BEEF-vdW run on digallium tetrabromide in P-3m1, #164 finished: K0 = 12 GPa
GAM run on Ba2CuO3 in Immm finished: volume per atom = 18 Å^3/atom
PBEsol run on Ruddlesden-Popper Ba2ZrO4 in I4/mmm finished: hole effective mass (harmonic mean over directions) = 1.513 m0
PBEsol run on Hf3Sn in Pm-3m finished: electronic density of states near the Fermi level (within about 0.2 eV) = 0.950 states/eV per atom, average electron speed at the Fermi level = 3.099 10⁵ m/s